Calculated properties

RPBE on r2SCAN+rVV10 geometries gives one Hf atom on suspended single-layer 1H-WSe₂ with a pair of neighbouring V_Se in the upper face (remark: not checked against measurements; leaving the opening costs more) an energy barrier for penetration through the sheet from above, measured from the landing site of 4.22 eV and a crossing barrier from the lower face to the upper face, with the landed adatom as initial state of 0.70 eV.